Calculated properties

Q: What does r2SCAN on r2SCAN+rVV10 geometries give for a free-standing (100) slab of polar orthorhombic (Pca21) ZrO₂ with 6 cation layers (polar axis c, 1×2 cell, bare, doped with 1 Ca for Zr and 1 O vacancy per 51 Å² cell, dopants in the second cation layer) (remark: not checked against measurements)?
A: The solution energy (taking up rock-salt CaO and giving off monoclinic ZrO2) is 0.743 eV per Ca and the change on doping in the vacuum-level step (face near the dopants minus far face) is 0.53 eV.